Simulation summary

At the ωB97X-D3(BJ) level, the first-order saddle point on the gas-phase ligand-exchange pathway from Ti(C₂H₅)Cl₃ + Zn(C₂H₅)₂ to Ti(C₂H₅)₂Cl₂ + Zn(C₂H₅)Cl (reaction path with spin multiplicity 1) shows a length of the developing zinc–chlorine bond of 2.48 Å and a Mayer bond order (MBO) of the Zn–Cl bond being formed of 0.35.